Computed values

| formula | theory | max. C-C bond length (adsorbate) [Å] |
|---|---|---|
| Ti(N(CH3)2)Cp adsorbed on Al-terminated γ-TiAl(110) | rev-vdW-DF2 | 1.43 |